DFT results

formula	space group	case	method	remark	result	experiment
Ca₂Pt₂Pd₂P₃	I4̄m2	(100) facet, slab thickness = 4.1 Å	PET-MAD-S 1.6 (machine-learned potential)	-	E_surf 1.26 J/m^2	-
Si₄C	C2	As substitutional on C (As_C), 1-in-8 replacement	GGA-PBEsol	-	theoretical largest energy gap near the Fermi level 0.354 eV; theoretical energy separation between the highest filled and lowest empty states 0.000 eV	Si0.8C0.2 (alloy, amorphous): band gap 2.0 eV (film, plasma-deposited from SiH4 and C2H4)
CuInGa₄Se₈	P4̄2m	As substitutional on Se (As_Se) (next to 1 Cu and 2 Ga), 1-in-16 replacement	r2SCAN+rVV10	doubtful	M_tot per cell 0.333 μ_B; largest atomic spin magnetic moment 0.116 μ_B	-
Nb₈V₂Mo	C2/m	-	HSEsol	-	density of states within about 0.4 eV of the Fermi energy 1.034 states/eV per atom	-
In₂CuAu₃Sn₃	P3m1	-	HSE06	-	density of states within about 0.4 eV of the Fermi energy 0.298 states/eV per atom	-
Ag₂Zn₃Al₂	C2/m	neutral B interstitial (Bᵢ), supercell of 28 atoms	r²SCAN	-	largest displacement of a host atom 0.278 Å	-
Rb₃ErP₂O₈	P3̄m1	Cs substitutional on Rb (Cs_Rb) (12-fold site), 16.7% Cs substitution	HSE06	-	theoretical energy separation between the highest filled and lowest empty states 4.934 eV; M_tot per cell 6 μ_B; largest atomic spin magnetic moment 2.954 μ_B	-
PdAu₂Sn₂	C2/c	neutral Sn antisite on the Pd site (Sn_Pd), supercell of 30 atoms	r²SCAN	-	mean outward NN displacement Δr around the defect 0.158 Å; largest displacement of a host atom 0.402 Å	-
TaW₃S₅Se₃	P3m1	Nb substitutional on W (Nb_W) (site 1 of 3), 1-in-9 replacement	r²SCAN	doubtful: it includes the strain energy of another functional's geometry	ΔE_sub -1.19 eV	-
TiNb₃Ga₂	Cmmm	-	PET-OMAD-S (machine-learned potential)	-	E_f -0.26 eV atom⁻¹	-
Sr2AlGeAs	P21/m	(010) surface, 12.8 Å film	HSE06	-	E_surf 0.80 J/m^2	-
ordered Mg₀.₂Cd₀.₈Se	Cm	(010) facet, slab thickness = 8.6 Å	vdW-DF-cx	-	electron affinity (EA) 4.09 eV	-
Ni₅Si₂	Cccm	neutral missing Ni atom (v_Ni) (13-fold site), in the silicon-rich limit, using a cell of 28 atoms	MACE-MPA-0 (machine-learned potential)	-	formation energy E_f 0.60 eV	-
MgSc₄In₃	Pmma	-	HSE06	-	density of states within about 0.4 eV of the Fermi energy 0.516 states/eV per atom	-
Mo4S5Te3	Pm	Bi substituting for Te (site 1 of 3), 1 in 6	LDA	doubtful: the moment doesn't fit the electron count, so bands are partly filled on this k-mesh	M_tot per cell 0.706 μ_B; largest atomic spin magnetic moment 0.193 μ_B	-
Rb₂CaZn₂S₄	C2/m	(010) facet, slab thickness = 5.9 Å	GGA-PBEsol	-	electron affinity (EA) 2.74 eV	-
W₅Mo₄	-	(100) film, ~9 Å thick	MGGAC	-	work function 4.09 eV	-
SrAgVTe₃	P2₁/m	-	r2SCAN+rVV10	-	net magnetic moment μ 0.34 μ_B/atom	-
Cs2AgAs	Cmcm	neutral Ag vacancy, 32-atom cell	r2SCAN+D4	-	M_tot per cell 1 μ_B; largest atomic spin magnetic moment 0.223 μ_B	-
MgSc3O	Pm-3m	neutral O vacancy, 40-atom cell	r²SCAN	-	density of states within about 0.4 eV of the Fermi energy 0.710 states/eV per atom	-
YCuMnTe₃	Cmcm	Fe substitutional on Mn (Fe_Mn), 1-in-6 replacement	r2SCAN+rVV10	-	density of states within about 0.4 eV of the Fermi energy 0.122 states/eV per atom; near-E_F spin polarization -29.84 %; M_tot per cell 28.97 μ_B; largest atomic spin magnetic moment 4.398 μ_B	-
La₆GeP₂Te₃	P1̄	neutral Te antisite on the P site (Te_P), supercell of 36 atoms	N12	doubtful: the average over energy may be far from the value at the Fermi level itself, and can even change the other way	density of states within about 0.4 eV of the Fermi energy 0.581 states/eV per atom	-
FrInO₂	I4̄2d	-	r2SCAN+rVV10	-	volume per atom 21.4 Å³ per atom	-
Sr2TiRuO6	P4/mmm	-	r²SCAN	-	a 5.567 Å; c lattice constant 3.857 Å; ρ_calc 5.837 g/cc; average nearest-neighbor distance 2.102 Å; average distance from Ru to its 6 nearest neighbors 1.969 Å	-